| Formula | Space group | Theory | Remark | Formation energy [eV/atom] |
|---|---|---|---|---|
| Ta2NbMoC2 | P3m1 | DFT (r2SCAN) | - | -0.6 |
| CuPt-ordered In2PAs | R3m, No. 160 | PET-OMat-S+D3(BJ) (machine-learned potential) | - | -0.2 |
| Cr2MnB2 | P4/mbm | MACE-MPA-0 (machine-learned potential) | not the ground state | -0.5 |
| Sr2OBr2 | Cmmm, No. 65 | DFT (PBE) | - | -2.3 |